Formula; Case; Functional; Result
adsorbate-free InP(110); "etch step *InF + F2(g) → *InF-F + F (on 1 P) (F2 splitting its F-F bond; once the site has reacted with 1 F2), 1.47 nm² slab cell"; r²SCAN+rVV10; product-state length of the new In-F bond 2.28 Å
fluorinated bixbyite In2O3(111), with 3.4 bridging F per nm²; etch step *InF2 + HF(g) → *InF2-F + H (on 1 O) (HF splitting its H-F bond), 1.78 nm² cell; r²SCAN+rVV10; final-state length of the newly formed In–F bond 2.02 Å